First-principles data

According to Stillinger-Weber (force field), Cd2Zn2Te3Se (R3m) has an elastic stiffness coefficient c$_{44}$ of 20.47 GPa, a highest phonon frequency at q = 0 for the cell used in the calculation of 290.2 1/cm, an isotropic Poisson ratio (VRH) of 0.311, a longitudinal wave velocity of the polycrystalline aggregate of 3.714 km s⁻¹, a shear sound speed (polycrystalline) of 1.947 km s⁻¹ and a Debye temperature from elastic constants of 209.9 K.
At the PET-OMAD-S (machine-learned potential) level, Hf$_5$CN$_4$ (R$\bar{3}$m) shows an elastic stiffness coefficient c$_{44}$ of 198.1 GPa and an isotropic Poisson ratio (VRH) of 0.239.
At the r2SCAN+D3(BJ) level, NaTaO$_3$ (R$\bar{3}$) shows an elastic stiffness coefficient c$_{44}$ of 32.60 GPa, an isotropic Poisson ratio (VRH) of 0.287, a longitudinal wave velocity of the polycrystalline aggregate of 4.864 km s⁻¹, a shear sound speed (polycrystalline) of 2.660 km s⁻¹ and a Debye temperature from elastic constants of 379.2 K.
According to rigid-ion Morse (force field), BaSrZr$_2$O$_6$ (I$\bar{4}$2m) has an elastic stiffness coefficient c$_{44}$ of 77.80 GPa.
At the SevenNet-l3i5+D3(BJ) (machine-learned potential) level, InGaS$_3$ (R3c) shows an elastic stiffness coefficient c$_{44}$ of 6.29 GPa, an isotropic Poisson ratio (VRH) of 0.413, a longitudinal wave velocity of the polycrystalline aggregate of 4.353 km s⁻¹, a shear sound speed (polycrystalline) of 1.675 km s⁻¹ and a Debye temperature from elastic constants of 207.3 K.
At the MACE-MPA-0 (machine-learned potential) level, Mn$_2$CoNi (P4/mmm) shows an elastic stiffness coefficient c$_{44}$ of 127.5 GPa, an isotropic Poisson ratio (VRH) of 0.281, a longitudinal wave velocity of the polycrystalline aggregate of 5.941 km s⁻¹, a shear sound speed (polycrystalline) of 3.280 km s⁻¹ and a Debye temperature from elastic constants of 471.8 K.
At the GFN1-xTB (tight binding) level, Sn2GeSi5 (R3m) shows an elastic stiffness coefficient c$_{44}$ of 25.94 GPa, an isotropic Poisson ratio (VRH) of 0.312 and a Vickers hardness H$_V$ from an empirical formula of 4.483 GPa.
According to PET-MAD-S 1.6 (machine-learned potential), In$_4$ScAlAs$_6$ (P3m1) has an elastic stiffness coefficient c$_{44}$ of 11.89 GPa and a highest phonon frequency at q = 0 for the cell used in the calculation of 359.1 1/cm.
At the DFT (LDA) level, GaAlNP (P3m1) (remark: doubtful) shows an elastic stiffness coefficient c$_{44}$ of 58.28 GPa, an isotropic Poisson ratio (VRH) of 0.300, a longitudinal wave velocity of the polycrystalline aggregate of 7.087 km s⁻¹, a shear sound speed (polycrystalline) of 3.790 km s⁻¹ and a Debye temperature from elastic constants of 515.2 K.
At the DFT-PBE level, LaYRh$_6$B$_2$ (P4/mmm) shows an elastic stiffness coefficient c$_{44}$ of 57.47 GPa.
At the DFT-PBE level, Hg$_4$ZnTe$_5$ (I$\bar{4}$m2) (remark: doubtful) shows an elastic stiffness coefficient c$_{44}$ of 19.74 GPa, an isotropic Poisson ratio (VRH) of 0.330, a longitudinal wave velocity of the polycrystalline aggregate of 2.760 km s⁻¹, a shear sound speed (polycrystalline) of 1.391 km s⁻¹ and a Debye temperature from elastic constants of 141.5 K.
At the PET-MAD-S 1.6 (machine-learned potential) level, Ga$_3$Al$_2$As$_4$Sb (R3m) shows an elastic stiffness coefficient c$_{44}$ of 33.78 GPa.
According to MACE-MPA-0 (machine-learned potential), TiNbN$_2$ (P$\bar{6}$m2) has an elastic stiffness coefficient c$_{44}$ of 72.87 GPa.
According to PET-OMat-S (machine-learned potential), PbSi$_3$C$_4$ (P3m1) has an elastic stiffness coefficient c$_{44}$ of 99.84 GPa, an isotropic Poisson ratio (VRH) of 0.200, a longitudinal wave velocity of the polycrystalline aggregate of 7.566 km s⁻¹, a shear sound speed (polycrystalline) of 4.633 km s⁻¹ and a Debye temperature from elastic constants of 659.2 K.
At the DFT-PBEsol level, Ga$_5$AlAs$_5$Sb (P3m1) (remark: doubtful) shows an elastic stiffness coefficient c$_{44}$ of 30.43 GPa, an isotropic Poisson ratio (VRH) of 0.310 and a Vickers hardness H$_V$ from an empirical formula of 4.285 GPa.
At the PET-MAD-S 1.6 (machine-learned potential) level, PtAu$_2$Cu$_9$ (P$\bar{3}$m1) shows an elastic stiffness coefficient c$_{44}$ of 51.50 GPa.
According to PET-MAD-S 1.6+D3(BJ) (machine-learned potential), Al$_4$As$_3$Sb (R3m) has an elastic stiffness coefficient c$_{44}$ of 32.51 GPa, an isotropic Poisson ratio (VRH) of 0.266, a Vickers hardness H$_V$ from an empirical formula of 5.432 GPa, a longitudinal wave velocity of the polycrystalline aggregate of 5.372 km s⁻¹, a shear sound speed (polycrystalline) of 3.033 km s⁻¹ and a Debye temperature from elastic constants of 347.6 K.
At the SevenNet-l3i5+D3(BJ) (machine-learned potential) level, Y$_2$In$_2$AlGa$_3$O$_{12}$ (R3) shows an elastic stiffness coefficient c$_{44}$ of 65.67 GPa, a highest phonon frequency at q = 0 for the cell used in the calculation of 660.4 1/cm, an energy of mixing ΔE$_{mix}$ (reference states: YInGa$_2$O$_6$ and YInAl$_2$O$_6$, both in space group R3) of 1.563 meV/atom, an isotropic Poisson ratio (VRH) of 0.324, a longitudinal wave velocity of the polycrystalline aggregate of 6.623 km s⁻¹ and a shear sound speed (polycrystalline) of 3.378 km s⁻¹.
At the PET-OMat-S (machine-learned potential) level, MgHg$_2$ZnTe$_4$ (I$\bar{4}$) shows an elastic stiffness coefficient c$_{44}$ of 21.32 GPa and a highest phonon frequency at q = 0 for the cell used in the calculation of 242.4 1/cm.
According to DFT-PBEsol, BeFeCoSi (F-43m) has an elastic stiffness coefficient c$_{44}$ of 172.0 GPa, an isotropic Poisson ratio (VRH) of 0.248, a longitudinal wave velocity of the polycrystalline aggregate of 8.201 km s⁻¹, a shear sound speed (polycrystalline) of 4.746 km s⁻¹ and a Debye temperature from elastic constants of 743.7 K.
At the PET-OMAD-S+D3(BJ) (machine-learned potential) level, Mg$_4$SnSi$_3$N$_8$ (P3m1) shows an elastic stiffness coefficient c$_{44}$ of 63.88 GPa, a highest phonon frequency at q = 0 for the cell used in the calculation of 1012 1/cm, an energy of mixing ΔE$_{mix}$ (reference states: MgSiN$_2$ and MgSnN$_2$, both in space group P3m1) of -2.856 meV/atom, an isotropic Poisson ratio (VRH) of 0.284, a longitudinal wave velocity of the polycrystalline aggregate of 8.243 km s⁻¹ and a shear sound speed (polycrystalline) of 4.525 km s⁻¹.
According to SevenNet-l3i5 (machine-learned potential), Ca$_2$Y$_2$CAs$_2$ (P$\bar{6}$m2) has an elastic stiffness coefficient c$_{44}$ of 28.10 GPa and an isotropic Poisson ratio (VRH) of 0.343.
At the PET-OMat-S (machine-learned potential) level, Nb4CN2 (I-4m2) shows an elastic stiffness coefficient c$_{44}$ of 99.10 GPa.
According to DFT-PBE, LuScPt$_2$Bi$_2$ (R3m) has an elastic stiffness coefficient c$_{44}$ of 38.74 GPa, an isotropic Poisson ratio (VRH) of 0.313, a longitudinal wave velocity of the polycrystalline aggregate of 3.547 km s⁻¹, a shear sound speed (polycrystalline) of 1.850 km s⁻¹ and a Debye temperature from elastic constants of 213.5 K.
According to SevenNet-0 (machine-learned potential), HfZrCN (P4/mmm) has an elastic stiffness coefficient c$_{44}$ of 107.4 GPa, an isotropic Poisson ratio (VRH) of 0.283, a longitudinal wave velocity of the polycrystalline aggregate of 6.543 km s⁻¹, a shear sound speed (polycrystalline) of 3.602 km s⁻¹ and a Debye temperature from elastic constants of 515.7 K.
At the DFT-PBEsol level, CeNiAs (P6$_3$/mmc) shows an elastic stiffness coefficient c$_{44}$ of 59.25 GPa, a largest local spin magnetic moment μ$_{spin}$ of 0.587 μ_B, an isotropic Poisson ratio (VRH) of 0.298, a longitudinal wave velocity of the polycrystalline aggregate of 4.786 km s⁻¹, a shear sound speed (polycrystalline) of 2.565 km s⁻¹ and a Debye temperature from elastic constants of 322.4 K.
According to PET-OMat-S (machine-learned potential), BaFe$_2$PAs (I4mm) has an elastic stiffness coefficient c$_{44}$ of 39.83 GPa, an isotropic Poisson ratio (VRH) of 0.264, a longitudinal wave velocity of the polycrystalline aggregate of 4.741 km s⁻¹, a shear sound speed (polycrystalline) of 2.683 km s⁻¹ and a Debye temperature from elastic constants of 331.9 K.
At the PET-OMAD-S (machine-learned potential) level, CuZnS$_2$ (P$\bar{4}$m2) shows an elastic stiffness coefficient c$_{44}$ of 28.22 GPa.
At the MACE-MPA-0 (machine-learned potential) level, RuNiCu (I4mm) shows an elastic stiffness coefficient c$_{44}$ of 114.8 GPa, an isotropic Poisson ratio (VRH) of 0.314, a longitudinal wave velocity of the polycrystalline aggregate of 5.477 km s⁻¹, a shear sound speed (polycrystalline) of 2.850 km s⁻¹ and a Debye temperature from elastic constants of 411.6 K.
According to PET-OMat-S (machine-learned potential), RuNi2Si6 (I4/mmm) has an elastic stiffness coefficient c$_{44}$ of 48.34 GPa, an isotropic Poisson ratio (VRH) of 0.391, a longitudinal wave velocity of the polycrystalline aggregate of 6.295 km s⁻¹, a shear sound speed (polycrystalline) of 2.659 km s⁻¹ and a Debye temperature from elastic constants of 372.0 K.
According to MACE-MPA-0 (machine-learned potential), Hg$_5$Se$_4$Te (I$\bar{4}$m2) has an elastic stiffness coefficient c$_{44}$ of 21.18 GPa, an isotropic Poisson ratio (VRH) of 0.342, a longitudinal wave velocity of the polycrystalline aggregate of 2.775 km s⁻¹, a shear sound speed (polycrystalline) of 1.359 km s⁻¹ and a Debye temperature from elastic constants of 142.8 K.
At the PET-OMat-S (machine-learned potential) level, Nb$_6$CN$_2$ (P$\bar{3}$1m) shows an elastic stiffness coefficient c$_{44}$ of 115.2 GPa, a highest phonon frequency at q = 0 for the cell used in the calculation of 628.3 1/cm, an isotropic Poisson ratio (VRH) of 0.317, a longitudinal wave velocity of the polycrystalline aggregate of 6.761 km s⁻¹, a shear sound speed (polycrystalline) of 3.498 km s⁻¹ and a Debye temperature from elastic constants of 484.1 K.